oxygen vacancy (V_O) in a-InGaZnO$_{4}$ (Δμ = 0 relative to ½O$_{2}$, E$_{F}$ = CBM, sample 7 with 168 atoms) was studied in HSE06 (relaxed in HSE06) (remark: a learned potential made the glass; not checked against measurements), where its E$_{f}$ at the most stable site (q = +2) equals 1.91 eV and its E$_{f}$ at the most stable site (q = 0) equals 2.45 eV.